Calculated properties

compound  symmetry  case  functional  result
Co2RhSi2  P4/mbm  -  r²SCAN  silicon electric field gradient (Vzz) 1.98 ×10²¹ V/m²; asymmetry parameter of the electric field gradient at Si 0.50
BaLa2Te4  Cmcm  -  r2SCAN+rVV10  rigidity modulus 16.1 GPa; Young's modulus (Y) 42.5 GPa; Poisson ratio (ν) 0.32; D_calc 5.58 g cm⁻³; bulk modulus 39.0 GPa; universal elastic anisotropy index 0.59
RbBaPuO4  I4mm  -  r2SCAN+U  mean Rb Bader volume 24.6 Å³; mean Ba Bader volume 26.4 Å³; mean Pu Bader volume 14.5 Å³; mean O Bader volume 15.9 Å³
Na3VF6  P21/c  -  r2SCAN+U  magnetization M 0.2 μB per atom
C13H19ClGeN2  P-1  -  r2SCAN+rVV10  atomic volume 9 Å3/atom
Nb2PdSn  P21/m  119Sn Mössbauer spectrum  r²SCAN  Sn isomer shift relative to CaSnO3 or SnO2 1.78 mm/s; Sn Mössbauer ΔEQ 1.18 mm/s; tin electric field gradient (Vzz) -13.6 ×10²¹ V/m²; asymmetry parameter of the electric field gradient at Sn 0.52
Sr3SbAs2  P-62m  -  r2SCAN+rVV10  atomic volume 33 Å3/atom
BaPdF4  I4/mcm  -  r²SCAN  electron band mass 2.20 m0